formula	symmetry	case	theory	remark	calculated electronic band gap [eV]
Ga8 Mg1 Pd6	R-3	-	DFT (PBEsol)	-	0.00
In4 P1 Sb3	R3m	(11-20) surface, 6.7 Å thick layer	DFT (PBEsol)	-	0.24
O1 Sc4	Cmce	-	HSE06 hybrid DFT	-	0.00
Mg8SiSn3	Pm-3m	(111) surface, 7.7 Å film	GW (G₀W₀@r2SCAN)	-	1.10
At3 In1	C2/m	sheet, 2-layer-thick film	MS-B86bl	-	1.47
Cu1 Sc2 Y1	Cmcm	(110) surface, 12.7 Å thick layer	HSE06 hybrid DFT	-	0.00
Ga1 La3 Zn2	Cmmm	(100) surface, 10.5 Å thick layer	DFT (PBEsol)	-	0.00
In1 Sn4 Sr1	Immm	-	HSE06 hybrid DFT	-	0.00
Bi2 Fe1 O6 Sn1	P2₁/c	(010) surface, 6.0 Å thick layer	HSE06 hybrid DFT	-	2.56
Fe1 Pd2 Pt2	Cm	-	HSE12	-	0.00
HfGeO4	I41/amd	-	DFT (PBEsol)	-	4.18
Ga1 Mg1 Ni2	P4/mmm	(110) surface, 4.1 Å thick layer	HSE06 hybrid DFT	-	0.00
Ca1 Se6 Sr5	P-62m	-	v2-sregTM	-	1.81
Cs1 Mg1 Na1 O2	C2/c	-	HSE06 hybrid DFT	-	4.63
Ag2 Mg1 Si1 Te4	I-42m	(100) surface, 9.4 Å thick layer	HSE06 hybrid DFT	doubtful: the cells may differ in a second way, such as a distortion that only some of them made, so their differences needn't come from the stated change	1.28
Mg7 Sn1	I4/mmm	(100) surface, 8.9 Å thick layer	BEEF-vdW	-	0.00
Ta2Rh2In	I4/mmm	-	HISS	-	0.00
Ba1 S3 Te1	Pnma	-	r2SCAN meta-GGA	-	2.08
Cu1 K1 Te1	P-6m2	(11-20) surface, 6.6 Å thick layer	r2SCAN meta-GGA	-	2.00
Cu1 Ga1 Ir1 Zn1	I-4m2	-	DFT (PBEsol)	-	0.00
Ag1 S2 Sc5 Se6	R3m	-	HSE06 hybrid DFT	-	2.20
In1 Te4 Y5	I4/m	(100) surface, 9.6 Å thick layer	r2SCAN+SOC	-	0.00
Al1 Ga1 N2	Pna2₁	(010) surface, 9.4 Å thick layer	HSE06 hybrid DFT	-	3.73
barite (BaSO₄)	-	(001) surface, 7.1 Å thick layer	HSE06 hybrid DFT	-	6.78